## Hg2Zn2Se3Te (R3m, No. 160)
GGA-PBEsol results
heat of formation: -0.35 eV atom⁻¹